DFT results

BaPbBiTaO6 (Cm) | HSE06 (remark: doubtful: this method may have relaxed the cell to another structure than the given one) | computed smallest direct gap 4.078 eV
Sn2ZrS5Se (P3m1) | r2SCAN+D3(BJ) | computed smallest direct gap 1.505 eV
AlGaAsSb (R3m) | HSE06 | computed smallest direct gap 0.481 eV
wurtzite ZnO (P63mc), +1.5% shear, axes [0001] and [11-20] | HSE06 | computed smallest direct gap 2.489 eV; vs lab value: unstrained ZnO (P63mc): band gap = 3.2 eV (300 K)
BaSr3H4As4 (Imm2) | HSE06 | computed smallest direct gap 1.870 eV | hole mass (harmonic mean over directions) 0.553 m_e
BaSeI (Immm), on the lattice of BaTeI | evGW0@PBEsol | computed smallest direct gap 4.075 eV
rock-salt CaO | WC | computed smallest direct gap 3.935 eV; vs lab value: smallest direct gap = 6.88 eV (NaCl type, single crystal, 2 K, direct gap at X point)
In3GaAl2N6 (P3m1), -1.2% biaxial strain in the (0001) plane | DD-r2SCANH | computed smallest direct gap 1.907 eV